Calculated properties

DFT-r2SCAN gives an O atom (bonded to 1 In and 2 Ga; 2.71 Å from the defect) at an O vacancy (charge 0; the missing O was bonded to 1 In, 1 Ga and 1 Zn; nearest metals Zn at 1.6 Å, Ga at 1.8 Å, In at 2.5 Å, Zn at 2.6 Å and In at 3.1 Å) in amorphous InGaZnO4 of low density (5.24 g/cm³) (remark: such values missed their lab check; a learned potential made the glass) a NQCC C_Q for ¹⁷O of 5.62 MHz and an EFG asymmetry parameter η of 0.67.